Computed values

TiGa6AlAs8 (P1), close pair / r²SCAN / shortest Ti···Ti pair distance d_min 3.680 Å
intermetallic CoCuIn₂ (P6/mmm), neutral Cu(In) defect (next to 6 Co), periodic cell with 36 atoms / r2SCAN+rVV10 / average DOS within approximately ±0.4 eV of the Fermi level 0.346 states/eV per atom / electron spin polarization in an energy window around EF -22.60 % / maximum local spin moment 1.724 μ_B
Zn₇S₄Te₃ (R3m) / LDA / computed HOMO-LUMO gap 0.054 eV
Sr₂CuO₂Cl₂ (I4/mmm), neutral V(Sr) defect, periodic cell with 35 atoms / optPBE-vdW / average DOS within approximately ±0.4 eV of the Fermi level 0.279 states/eV per atom
BaSiF₆(110) surface (Fm3̄m), 12.1 Å thick layer / rev-vdW-DF2 / surface energy 0.5 J/m^2
Mg₄Cd₄S₂AsTe₅ (P2), intermediate pair / BEEF-vdW (remark: doubtful: the moment doesn't fit the electron count, so bands are partly filled on this k-mesh) / total spin magnetic moment of the cell 1.889 μ_B / maximum local spin moment 0.270 μ_B
HgTe (mercury telluride) (F4̄3m), Mn(Hg) defect, 1 out of 16 / MS-PBEl (remark: doubtful: it includes the strain energy of another functional's geometry) / substitution energy -0.3 eV
CdZnGeO₄ (I2₁2₁2₁), Sn(Ge) defect, 1 out of 4 / HSE (remark: doubtful: it includes the strain energy of another functional's geometry) / substitution energy 1.4 eV
ReSeTe, sheet / SCAN+rVV10 / electron affinity (EA) 3.8 eV
2H-WSe₂, Fe(W) defect, 1 out of 8 / HSE (remark: doubtful: it includes the strain energy of another functional's geometry) / substitution energy 2.7 eV
Bi₄Se₃S₅ (Cm) / LDA (remark: doubtful: it includes the strain energy of another functional's geometry) / energy of mixing ΔE_mix (reference states: BiSe₂ and BiS₂, both in space group C2/m) 11.07 meV per atom
Fr₂WBr₆ (francium tungsten bromide), film, in (111) orientation,, thickness t ≈ 12 Å (ordered-cell indices), Cl substitution at the outermost Br sites / r²SCAN / vacuum work function 3.8 eV